Simulation summary

Formula; Space group; System; Functional; Remark; Result
WO3; P21/c; under +1.2% shear between [001] and [010]; HSE06; doubtful; "energy relative to the unstrained cell 0.405 meV/atom; shear stress 0.763 GPa"
Sr2GeO4; I4/mmm; under biaxial strain of +1.5% in the (001) plane; r2SCAN; -; "energy relative to the unstrained cell 3.875 meV/atom; mean in-plane stress, positive in tension 3.339 GPa"
CaN2Cl2; C2/m; (001) plane strained biaxially by +2.4%, remaining dimensions unchanged; r2SCAN+D3(BJ); -; "energy relative to the unstrained cell 3.537 meV/atom; mean in-plane stress, positive in tension 0.880 GPa"
Au2BrI; P-421m; ε_[110] = +0.5%, uniaxial; PET-MAD-S 1.6+D3(BJ) (machine-learned potential); -; "energy relative to the unstrained cell 0.027 meV/atom; uniaxial stress, positive in tension 0.066 GPa"
KNbO3; P4mm; ε_[001] = +2%, uniaxial; r2SCAN+D3(BJ)-ATM; -; "energy relative to the unstrained cell 1.669 meV/atom; uniaxial stress, positive in tension 1.907 GPa"
NbPd4; I4/m; -1.5% biaxial strain in the (001) plane; PET-OMat-S (machine-learned potential); -; "energy relative to the unstrained cell 3.544 meV/atom; mean in-plane stress, positive in tension -2.523 GPa"
Al5AsSb4; R3m; under +0.75% shear between [0001] and [11-20]; PBEsol; -; "energy relative to the unstrained cell 0.131 meV/atom; shear stress 0.201 GPa"
Ca2Au2AsP; P3m1; under +5.4% shear between [0001] and [11-20]; vdW-DF-cx; -; "energy relative to the unstrained cell 5.650 meV/atom; shear stress 1.580 GPa"
AgBC4N4; P-43m; +2.25% uniaxial strain along [111], other dimensions held; r2SCAN; -; "energy relative to the unstrained cell 1.281 meV/atom; uniaxial stress, positive in tension 0.962 GPa"
Cs2PbBr4; C2/m; -1% biaxial strain in the (010) plane; r2SCAN+rVV10; -; "energy relative to the unstrained cell 0.722 meV/atom; mean in-plane stress, positive in tension -0.297 GPa"
Lu2PbI2; R-3m; under biaxial strain of -2.25% in the (0001) plane; HSE06+D3(BJ); -; "energy relative to the unstrained cell 8.625 meV/atom; mean in-plane stress, positive in tension -1.820 GPa"
MnTe; Cmc21; -2.4% biaxial strain in the (100) plane; SevenNet-0+D3(BJ) (machine-learned potential); doubtful; "energy relative to the unstrained cell 4.231 meV/atom; mean in-plane stress, positive in tension -0.774 GPa"